crystal & system & method & remark & log10 of the rate constant of crossing the barrier in s⁻¹ (25 °C) & log10 of the rate constant of crossing the barrier in s⁻¹ (250 °C) & log10 of the rate constant of crossing the barrier in s⁻¹ (600 °C) \\
\hline
Si(100)-(2×1), with one Cl on each dimer atom & etch step (*Ge)2(*GeCl)SiCl → the surface without it + SiCl2(g) (SiCl2 leaving, with its neighbour's Cl; Ge in place of three of the site's Si neighbours), 1.18 nm² cell & transition-state theory on rev-vdW-DF2//r²SCAN+rVV10 & r2SCAN+rVV10 missed its lab check on barriers; for the first to leave a perfect terrace; the products lie above the transition state & -37.2 & -14.9 & -3.0 \\